Calculated properties

Sc2Zn3Al3 (Amm2) by r²SCAN → orbital-resolved DOS at EF for Sc 3d (eV⁻¹ per Sc atom) 0.71, orbital-resolved DOS at EF for Zn 3d (eV⁻¹ per Zn atom) 0.014, orbital-resolved DOS at EF for Al 3p (eV⁻¹ per Al atom) 0.28
Ho2ZnS4 (Pnma) by r²SCAN → effective electron mass in the b direction 0.35 m_0, electron mass parallel to the a-axis 0.81 m_0, electron effective mass along c 2.1 m_0